* F$_6$FeSc (Fm$\bar{3}$m, cubic): r2SCAN+U average iron spin moment with its induced spin polarisation included 5 μB
* CsV(SO4)2 (P-3): r2SCAN+U average vanadium spin moment with its induced spin polarisation included 2 μB
* AgCl$_5$MnNa$_2$ (Cmc2$_1$, orthorhombic): r2SCAN+U average manganese spin moment with its induced spin polarisation included 5 μB
* HfMoO$_6$Sn (P4$_2$nm, tetragonal): DFT-r2SCAN average molybdenum spin moment with its induced spin polarisation included 2 μB
* scheelite GdO$_4$V: DFT-r2SCAN average gadolinium spin moment with its induced spin polarisation included 7 μB
* Cs2K3OsO6 (C2/m): DFT-r2SCAN average osmium spin moment with its induced spin polarisation included 1 μB
* BaMnNd$_2$S$_5$ (I4/mcm, tetragonal): DFT-r2SCAN average manganese spin moment with its induced spin polarisation included 4.96 μB
* Ag$_2$CrO$_6$P (C2/m, monoclinic): r2SCAN+U average chromium spin moment with its induced spin polarisation included 1 μB